{"compound": "orthorhombic InLaSe₂", "space_group": "Pmn2₁, #31", "method": "LAK", "electron effective mass m* [m0]": 0.92}
{"compound": "trigonal Cs₆OS₂", "space_group": "P-3m1, #164", "method": "GGA-PBEsol", "electron effective mass m* [m0]": 0.34}
{"compound": "NaLiSn2Br6", "space_group": "R3", "method": "HSE", "electron effective mass m* [m0]": 0.84}
{"compound": "monoclinic Al₂GaN₂Sb", "space_group": "P2₁, #4", "method": "AM05", "electron effective mass m* [m0]": 0.27}
{"compound": "cubic ordered Ba₀.₂₅Ca₀.₇₅Te", "space_group": "Pm-3m, #221", "method": "mTASK", "electron effective mass m* [m0]": 0.39}
{"compound": "triclinic ordered ZnSn₀.₂₅Ge₀.₇₅N₂", "space_group": "P1, #1", "method": "GGA-PBEsol", "electron effective mass m* [m0]": 0.15}
{"compound": "AgZnHgI5", "space_group": "P1", "method": "r²SCAN", "electron effective mass m* [m0]": 0.48}
{"compound": "Sr2AgCuO4", "space_group": "C2/m", "method": "GGA-PBEsol", "remark": "doubtful", "electron effective mass m* [m0]": 1.07}
{"compound": "PtO2F2", "space_group": "P-1", "method": "TASK", "electron effective mass m* [m0]": 2.44}
{"compound": "rhombohedral SnCdPb₃S₅", "space_group": "R3m, #160", "method": "GGA-PBEsol", "remark": "doubtful: the gap is so narrow that the bands may be inverted", "electron effective mass m* [m0]": 0.14}
{"compound": "monoclinic ordered Lu₂Se₂.₅S₀.₅", "space_group": "Pm, #6", "method": "r²SCAN", "electron effective mass m* [m0]": 0.63}
{"compound": "Bi2CrInO6", "space_group": "R3", "method": "r2SCAN+rVV10", "electron effective mass m* [m0]": 0.60}
{"compound": "Ag2Ga2SeSTe2", "space_group": "C2", "method": "r²SCAN", "electron effective mass m* [m0]": 0.12}
{"compound": "tetragonal CdRb₂Br₄", "space_group": "I4/mmm, #139", "method": "HSE", "electron effective mass m* [m0]": 0.42}
{"compound": "Pb6HfO8", "space_group": "Fm-3m", "method": "r²SCAN", "electron effective mass m* [m0]": 0.09}
{"compound": "Li2LuBiTe4", "space_group": "P2/m", "method": "GGA-PBEsol", "remark": "doubtful", "electron effective mass m* [m0]": 0.23}